Formula	Symmetry	Case	Theory	Remark	Result
Cd3HgO4	Pmn2_1, no. 31	-	DFT-r2SCAN	without LO-TO splitting	maximum zone-center phonon frequency (no LO-TO splitting) 470 cm^-1
Sr7H12Cl2	P-6, no. 174	conduction electrons	HSE06+SOC	-	Seebeck coefficient α for a doping density of 1e+18/cm³ at 600 K -767 μV K⁻¹; Seebeck coefficient α for a doping density of 1e+19/cm³ at 600 K -569 μV K⁻¹; Seebeck coefficient α for a doping density of 1e+20/cm³ at 600 K -371 μV K⁻¹; Seebeck coefficient α for a doping density of 1e+21/cm³ at 600 K -180 μV K⁻¹